Crystal & Case & Method & Remark & Molecular adsorption energy, E(surface + molecule) − E(surface) − E(molecule) [eV] \\
\hline
a-HfO$_2$ with a surface OH coverage of 6.7 per nm² & Ge2H6 adsorbed, 1.19 nm² cell & r²SCAN+rVV10 & not checked against measurements; one patch of a glass that a learned potential made & -0.62 \\